| compound | symmetry | method | magnetic moment per atom [μB/atom] |
|---|---|---|---|
| Ba2Ta5Nb10O32 | R3 | DFT-r2SCAN | 0.0 |
| 2H-vanadium disulfide | #194 | r2SCAN+rVV10 | 0.0 |